Simulation summary

Within BLYP, monoclinic BeCdSeTe3Zn2 [Cm] (remark: doubtful: it includes the strain energy of another functional's geometry) is found to have a ΔH_f of -0.50 eV atom⁻¹.
Within GGA-PBEsol, the (1 1 0) tetragonal Au4Si surface [I-42m] (15.9 Å thick layer) is found to have a work function Φ of 4.54 eV.